Computed values

* PdSi [Pnma], free-standing 0.73 nm diameter [100] nanowire, 16 atoms per repeat, as Pd8Si8: DFT (r2SCAN) (remark: not checked against measurements; partly reconstructed from the ideal cut) energy ΔE above the bulk crystalline phase (T = 0 K) 0.731 eV atom⁻¹, excess energy per unit nominal surface area at 0 K 1.45 J m-2
* IrAl [Pm-3m], free-standing (110) slab, 5.08 nm thick,, 24 atomic layers: PBEsol on rescaled r2SCAN geometries (remark: not checked against measurements) energy ΔE above the bulk crystalline phase (T = 0 K) 0.066 eV atom⁻¹, excess energy per unit nominal surface area at 0 K 2.02 J m-2
* Cu3Al [Pmmn], free-standing 0.64 nm diameter [001] nanowire, with the a axis shorter than b, 12 atoms per repeat, as Al3Cu9: PBEsol on rescaled r2SCAN geometries (remark: not checked against measurements; partly reconstructed from the ideal cut) energy ΔE above the bulk crystalline phase (T = 0 K) 0.954 eV atom⁻¹, excess energy per unit nominal surface area at 0 K 2.04 J m-2
* Ti [P63/mmc], free-standing (10-11) slab, 1.78 nm thick,, 16 atomic layers, both faces Ti-terminated and cut 0.37 Å above the next layer: PBEsol on rescaled r2SCAN geometries (remark: not checked against measurements) energy ΔE above the bulk crystalline phase (T = 0 K) 0.251 eV atom⁻¹, excess energy per unit nominal surface area at 0 K 2.12 J m-2
* TaC [Fm-3m], unsupported nanowire of diameter 0.43 nm with its axis along [111], made, 10 atoms per repeat, as Ta5C5: RPBE on rescaled r2SCAN geometries (remark: not checked against measurements; partly reconstructed from the ideal cut; run without spin, though it may be magnetic) energy ΔE above the bulk crystalline phase (T = 0 K) 2.048 eV atom⁻¹, excess energy per unit nominal surface area at 0 K 3.11 J m-2
* TaN [Fm-3m], free-standing 0.64 nm thick (111) film, 5 atomic layers, both faces Ta-terminated: PBEsol on rescaled r2SCAN geometries (remark: not checked against measurements) E − E_bulk per atom (0 K, μ of excess atoms set to that of metallic Ta) 0.539 eV atom⁻¹, surface energy per nominal area at 0 K (excess atoms referenced to Ta metal) 2.60 J m-2
* Nb3Al [Pm-3n], free-standing 0.72 nm thick (100) film, 5 atomic layers, both faces Al/Nb-terminated: DFT (r2SCAN) (remark: not checked against measurements; magnetic here, unlike the bulk, perhaps spuriously) E − E_bulk per atom (0 K, μ of excess atoms set to that of metallic Al) 0.606 eV atom⁻¹, surface energy per nominal area at 0 K (excess atoms referenced to Al metal) 1.97 J m-2
* OsAl [Pm-3m], unsupported nanowire of diameter 0.96 nm with its axis along [100], made, 16 atoms per repeat, as Al8Os8: PBEsol on rescaled r2SCAN geometries (remark: not checked against measurements; partly reconstructed from the ideal cut) energy ΔE above the bulk crystalline phase (T = 0 K) 1.029 eV atom⁻¹, excess energy per unit nominal surface area at 0 K 2.93 J m-2